Crystal & Symmetry & System & Theory & E$_{vac}$ − E$_F$ [eV] \\
\hline
hexagonal Y$_3$PtAl$_3$Si$_2$ & #189 & (10$\bar{1}$0) face, 17.8 Å thin film & DFT (r2SCAN) & 2.9 \\